Zn3Mn3O8 [C2/m, #12], (20-1)-oriented surface, outermost layer Zn, subsurface Zn and O and, on the other side, outermost layer Zn, subsurface O | r²SCAN | surface energy γ̄ (mean of top and bottom surfaces) 1.22 J/m² | average tensile surface stress (τ11 + τ22)/2 1.0 N/m
NiPdF6 [R-3, #148], (01-12)-oriented surface, outermost layer half a plane of F, subsurface 2 F and NiPd | r2SCAN+U | γ_surf 0.50 J/m²
SiC, H migration by the interstitial mechanism, 4H, charge +1 | RPA+ on r2SCAN's orbitals (remark: this method missed its lab check) | barrier height for (0 0 1) in-plane migration 0.59 eV
Np(P2S6)2 [I41/a], (100) surface, ending in PS over S | r²SCAN | γ_surf 0.13 J/m²
Ge7Si25 [P1, #1], P replacing Ge, 1a (0.87, 0.37, 0.75), allowed μi giving the lowest defect ΔHf | r2SCAN with HSE06 band edges | defect formation energy E^f for a mid-gap Fermi level 0.35 eV
Ti2GaC0.5N0.5 [P63/mmc], random alloy | r²SCAN | V/N 13.2 Å³ per atom
Ca3In2As4 [Pnnm] | r2SCAN+rVV10 | formation enthalpy -1.04 eV/atom
wurtzite-stannite Cu2HgGeS4 [Pmn21, #31], Mg replacing Cu | r2SCAN with HSE06 band edges (remark: further charges may be stable) | (+1/0) charge transition level above the VBM 1.18 eV | (+1/0) charge transition level below the CBM 0.01 eV